Computed values

HSE run on TiRhCuSn (F4̄3m) finished: computed band gap = 0.28 eV
HSE run on BaCaHgSb2 (Cmc21) finished: computed smallest direct gap = 0.656 eV
HISS run on HfAg2 (P4/nmm) (remark: without LO-TO splitting) finished: top optical phonon = 168 cm⁻¹
GGA-PBEsol run on MoO3 (P4/ncc) finished: highest zone-centre vibration of the computed cell = 1014 cm⁻¹
rMS-RPBEl run on MgCN₂ (Pnma), at p = 1.5 GPa finished: volume = 10.8 Å³ per atom
GGA-PBEsol run on Sc₂TiRuAl₂ (I4mm) finished: energy of formation = -0.51 eV per atom
HSE run on In₃AlP₂As₂ (P3m1), -4.5% axial strain along [11̄00] at fixed cross-section (remark: without LO-TO splitting) finished: top optical phonon = 401 cm⁻¹
GGA-PBEsol run on Ca2PbSb2 (Immm) finished: density of states within about 0.2 eV of the Fermi level = 0.373 states/eV per atom, shear modulus (Hill average) = 23.44 GPa, Young's modulus (Hill average) = 59.81 GPa, Poisson's ratio (Hill average) = 0.276, longitudinal speed of sound in a polycrystal = 3.546 km/s, transverse speed of sound in a polycrystal = 1.974 km/s